Relaxed structures from a DFT study of the etch step (*Si)2(*SiH)Si(NH2) + HBr(g) → (*Si)2(*SiH)SiBr + NH3(g) (HBr replacing NH2) on Si(100)-(2×1), with one NH2 and one H on each dimer, and every NH2 on the same side of the row

They can include metastable forms, forms that only their symmetry keeps from distorting, and reference structures, such as a clean host or a free molecule. Many lattices were held, and may come from another functional. Learned potentials proposed many of the starting structures, and made any amorphous part.

A slab (1 Br, 29 H, 4 N and 56 Si atoms), relaxed in r2SCAN+rVV10 with the first 32 atoms held:
90
Lattice="10.8715 0 0 0 10.8715 0 0 0 27.5" pbc="T T F"
H 0.806 0.806 6.005
H 6.239 0.804 6
H 1.912 1.912 6.005
H 7.35 1.914 6
H 3.524 3.524 6.005
H 8.957 3.522 6
H 4.63 4.63 6.005
H 10.068 4.632 6
H 0.804 6.239 6
H 6.242 6.242 6.005
H 7.348 7.348 6.005
H 1.914 7.35 6
H 3.522 8.957 6
H 8.959 8.959 6.005
H 4.632 10.068 6
H 10.066 10.066 6.005
Si 0 0 6.928
Si 5.436 0 6.928
Si 2.718 2.718 6.928
Si 8.154 2.718 6.928
Si 0 5.436 6.928
Si 5.436 5.436 6.928
Si 2.718 8.154 6.928
Si 8.154 8.154 6.928
Si 4.077 1.359 8.287
Si 9.513 1.359 8.287
Si 1.359 4.077 8.287
Si 6.795 4.077 8.287
Si 4.077 6.795 8.287
Si 9.513 6.795 8.287
Si 1.359 9.513 8.287
Si 6.795 9.513 8.287
Si 8.131 0.027 9.643
Si 5.464 2.698 9.642
Si 10.842 2.743 9.638
Si 8.166 5.416 9.645
Si 2.699 5.461 9.642
Si 0.024 8.137 9.642
Si 5.414 8.17 9.644
Si 2.744 10.837 9.638
Si 1.349 1.345 10.893
Si 4.093 4.089 10.917
Si 6.787 6.794 10.934
Si 9.512 9.518 10.917
Si 6.798 1.364 11.083
Si 9.499 4.075 11.075
Si 1.367 6.804 11.075
Si 4.078 9.501 11.081
Si -0.001 0.006 12.239
Si 2.733 2.689 12.177
Si 8.16 8.155 12.23
Si 5.438 5.434 12.278
Si 10.86 5.451 12.445
Si 8.15 2.723 12.498
Si 2.726 8.145 12.499
Si 5.448 10.855 12.464
Si 1.424 3.982 13.619
Si 9.594 1.297 13.742
Si 4.007 1.419 13.679
Si 9.426 6.856 13.716
Si 6.884 9.44 13.717
Si 1.285 9.589 13.725
Si 6.732 4.157 13.774
Si 4.176 6.745 13.787
Si 3.225 4.858 14.833
Si 2.226 0.511 14.923
Si 0.547 2.241 14.934
Si 4.935 3.169 14.944
Si 10.36 8.651 14.922
Si 7.651 5.96 14.992
Si 5.959 7.71 15.028
Si 8.672 10.38 14.973
H 2.601 0.164 16.328
H 5.226 2.703 16.324
H 8.153 5.581 16.342
H 10.741 8.272 16.322
N 5.505 8.396 16.534
N 0.341 2.869 16.573
N 2.549 5.134 16.557
H 2.028 6.006 16.643
N 8.408 10.862 16.62
H 10.421 3.5 16.675
H 7.858 0.816 16.82
H 1.916 4.356 16.813
H 5.867 9.3 16.797
H 3.398 5.187 17.212
H 0.246 2.155 17.289
H 5.381 7.763 17.322
H 8.261 10.157 17.329
Br 5.368 5.335 17.813
